Calculated properties

According to DFT (PBEsol), Nb2Al [I4/mmm] has an elastic modulus C13 of 112.1 GPa, an elastic modulus C33 of 243.7 GPa, an elastic modulus C44 of 43.59 GPa, a Poisson's ratio (Hill) of 0.343, a polycrystalline longitudinal elastic wave velocity vl of 5.819 km s⁻¹ and a transverse sound velocity vt of the polycrystalline aggregate of 2.842 km s⁻¹. According to PET-OMat-S (machine-learned potential), La2Ru3CoAl4 [P-4m2] (remark: without LO-TO splitting) has a top zone-centre optical mode of 372 cm-1. At the DFT (PBEsol) level, LaZnAl2Ga [I4mm] (in the unit cell of LaZnAl2Si) shows a calculated bandgap energy of 0.00 eV. According to mBEEF, Hf2Cu2AlSiAs2 [P-4m2] has a volume per atom of 15.6 Å3/atom. At the HSE06 hybrid DFT level, ScTa2Ga4 [I4/mmm] (+0.75% biaxial strain parallel to (001)) shows a volume per atom of 17.4 Å3/atom. According to DFT (PBEsol), In4BiAs2Sb [C222] (C222 order) has a calculated bandgap energy of 0.00 eV. According to HSE06 hybrid DFT, OsTlI6 [R-3m] has a maximum site-projected spin moment of 0.932 Bohr magnetons. According to SCAN+rVV10, BaB2O3F2 [P31m] has a formation energy from the elements of -3.29 eV atom⁻¹. At the r2SCAN meta-GGA level, CaFeIrGe2 [I-4m2] (remark: doubtful) shows an orbital magnetic moment of the most magnetic element of 0.026 Bohr magnetons. At the AM05 level, NbWAl10 [P312] shows a DOS within ~0.4 eV of EF of 0.399 states/eV per atom. According to r2SCAN meta-GGA, PbBeSTe [I-4m2] has a calculated density of 6.193 g/cm³, a nearest-neighbor distance averaged over all atoms of 2.427 Å, a lattice parameter a of 6.174 Å, a lattice parameter c of 10.57 Å and an average distance from the Be site to its 6 nearest neighbors of 2.817 Å. According to MS2, Li2MnSiSe4 [I-42m] (+1.5% biaxial strain parallel to (001)) (remark: doubtful) has a harmonic average of the effective mass of holes over crystal directions of 1.590 m_e.